crystal	method	radius of the largest interstitial hole, to the nearest nucleus [Å]
(31-44) twin in hcp Ru	r²SCAN	2.25
Σ37 (743)[-111] symmetric tilt grain boundary in fcc Rh	r²SCAN	2.20